Bi2Ga2Se5 [P-3m1] by r2SCAN+rVV10 → shear modulus 19 GPa, Young's modulus 50 GPa
Ga5NiRh6 [Immm] by r²SCAN → volume 13.3 Å³ per atom
Ag2ZnSnTe4 [I-4] by r2SCAN+rVV10 → lattice thermal conductivity in its best direction at 300 K by the Boltzmann equation in r2SCAN 1.48 W/(m K)
(10-14)-oriented Sm-type lithium surface by r²SCAN → surface energy 0.50 J/m²
AsGaSZn [R3m] by HSE06 → least vertical distance from the electrons' band to the next, near its edge, in HSE06, up to 5 eV 0.59 eV
AuHf [Pm-3m] by PBEsol → computed band gap 0.00 eV
GeSnTe3 [P-31m] by r2SCAN+rVV10 → energy of formation -0.16 eV per atom
O10Sn3Sr4 [I4/mmm] by r2SCAN+rVV10 → net moment 0.00 μB per atom
Al3As4In [P-43m] by HSE06 → computed least direct gap 2.18 eV
(021)-oriented Fe5Pt surface [Cmmm] by r²SCAN → work function 3.94 eV
Gd4O4Se3 [Amm2] by r²SCAN → largest atomic moment 6.86 μB, magnetisation 0.00 T, lead of parallel spins over the best other order -6 meV per magnetic atom
MgN2Zr [I41/amd] by a thermal average over PBEsol's bands (fitted to HSE06's, with spin-orbit coupling) → holes' conductivity mass on HSE06's bands 0.716 mₑ
MnSn [P6/mmm], double counting: fixed, bands: r2scan, kelvin: 600 by r2SCAN+DMFT at 600 K with a fixed double counting → resistivity's change with a tenth of the assumed scattering rate 1 %, paramagnet's electronic thermal conductivity at 600 K by DMFT 6.5 W/(m K)
CaCoO5Ru [P-1] by r²SCAN → density 4.84 g/cm³, energy above competing phases 41 meV/atom, cohesive energy 5.16 eV/atom
Ag2CaSe2 [P-3m1] by HSE06 → computed band gap 1.52 eV
BO4V [I-4] by AFQMC on the volume (with the RPA's size correction) → volume by AFQMC 13.96 Å³ per atom, correction by AFQMC to the volume 5.4 %